r2SCAN+rVV10 run on RbCsSiTe2Se in C2/m finished: magnitude of the Rb quadrupole coupling constant = 8.17 MHz, highest nuclear quadrupole resonance frequency of rubidium = 4.26 MHz, silicon electric field gradient (V_zz) = -2.78 ×10²¹ V/m², quadrupole asymmetry parameter for silicon = 0.71, selenium electric field gradient (V_zz) = -30.6 ×10²¹ V/m², quadrupole asymmetry parameter for selenium = 0.45
r2SCAN run on Rb4P2Se6·4H2O in Pnnm finished: density-of-states mass of conduction electrons = 1.0 mₑ, effective density of states in the conduction band at 300 K = 2.6e+19 cm⁻³, splitting between the lowest and second-lowest conduction bands = 0.07 eV, hole eff. mass = 1.3 mₑ, m_dh* = 1.7 mₑ, effective DOS N_v (T = 300 K) = 5.7e+19 cm⁻³
r2SCAN run on Zr2MnCaN4 in Cmcm finished: magnitude of the Mn quadrupole coupling constant = 9.97 MHz, highest nuclear quadrupole resonance frequency of manganese = 2.81 MHz, zirconium electric field gradient (V_zz) = 3.03 ×10²¹ V/m², quadrupole asymmetry parameter for zirconium = 0.17, magnitude of the Zr quadrupole coupling constant = 12.9 MHz, highest nuclear quadrupole resonance frequency of zirconium = 3.85 MHz
r2SCAN+rVV10 run on CsTa4S8 in R-3m finished: first-neighbor distance r(Ta–S) = 2.46 Å, first-neighbor distance r(Cs–S) = 3.47 Å
HSE06 run on SrZnOTe in P63mc finished: calculated direct band gap = 2.89 eV, calculated band gap including spin-orbit coupling = 2.60 eV, calculated minimum direct band gap with spin-orbit coupling = 2.60 eV
r2SCAN run on Y3TeO7 in Cmcm finished: Y 4d PDOS per atom integrated over occupied states = 1.1, occupied Y 4d band center relative to the Fermi level = -4.90 eV, Te 5s PDOS per atom integrated over occupied states = 1.2, occupied Te 5s band center relative to the Fermi level = -9.70 eV, Te 5p PDOS per atom integrated over occupied states = 1.4, occupied Te 5p band center relative to the Fermi level = -7.70 eV
r2SCAN run on Mg2ZrRh2 in Cmmm finished: DOS at E_F = 0.42 per eV per atom
r2SCAN run on Zn4Pt4Ca in P4_2/nmc finished: mean Bader basin volume V_Bader of Ca = 14.2 Å³, mean Bader basin volume V_Bader of Pt = 21.8 Å³, mean Bader basin volume V_Bader of Zn = 13.1 Å³
r2SCAN+U run on K2PbCu(NO2)6 in Fmmm finished: largest local spin moment inside an integration sphere = 0.55 μ_B
r2SCAN run on Sn4CuRh2 in R-3m finished: rhodium electric field gradient (V_zz) = -4.51 ×10²¹ V/m², quadrupole asymmetry parameter for rhodium = 0.00, copper electric field gradient (V_zz) = -7.03 ×10²¹ V/m², quadrupole asymmetry parameter for copper = 0.00, magnitude of the Cu quadrupole coupling constant = 37.4 MHz, highest nuclear quadrupole resonance frequency of copper = 18.7 MHz
r2SCAN run on HfZrAg in I4mm finished: average volume per atom = 20.9 Å3/atom
r2SCAN run on SnInPd4Ba2 in P-3m1 finished: 5d-projected local density of states at the Fermi level per eV per barium atom = 0.38, 4d-projected local density of states at the Fermi level per eV per palladium atom = 0.23, 5s-projected local density of states at the Fermi level per eV per indium atom = 0.055, 5p-projected local density of states at the Fermi level per eV per indium atom = 0.55, 5s-projected local density of states at the Fermi level per eV per tin atom = 0.033, 5p-projected local density of states at the Fermi level per eV per tin atom = 0.77
r2SCAN run on GaMg2Ca5 in Pbam finished: Ga 4s PDOS per atom integrated over occupied states = 1.7, occupied Ga 4s band center relative to the Fermi level = -5.70 eV, Ga 4p PDOS per atom integrated over occupied states = 3.6, occupied Ga 4p band center relative to the Fermi level = -1.15 eV
r2SCAN + spin-orbit coupling run on C2H6O2N4 in P2_1/c finished: valence-band spin splitting Δ_v = 0.00 meV, VB spin-splitting coefficient α = 0.00 eV Å, CB spin splitting = 0.00 meV, spin-splitting parameter α of the conduction band = 0.00 eV Å
r2SCAN+rVV10 run on RhCs3I6 in C2/m finished: rhodium electric field gradient (V_zz) = 2.05 ×10²¹ V/m², quadrupole asymmetry parameter for rhodium = 0.22
r2SCAN+rVV10 shifted to the HSE06 gap run on AgHP2O6 in C2/c finished: optical absorption edge at 1 μm⁻¹ (direct transitions only) = 4.43 eV, calculated optical absorption onset relative to E_g = 0.39 eV, optical absorption edge at 10 μm⁻¹ (direct transitions only) = 5.41 eV, direct-transition absorption coefficient α(589 nm) = 0.00 per μm, ideal solar cell efficiency for a 0.5 μm thick absorber with direct absorption only = 0.0 %